Calculated properties

| Crystal | System | Method | Remark | Maximum Cl-Si bond length within the adsorbate [Å] | Si–H bond length in the adsorbate [Å] |
|---|---|---|---|---|---|
| SiHCl3 on Mo3Si(110) with Si termination and an F precoverage of 14.8 per nm² | 1.35 nm² cell | rev-vdW-DF2 | the surface itself rearranges; the layer rearranges into a lower form than its reference; may include a further rebuilding of the surface | 2.05 | 1.48 |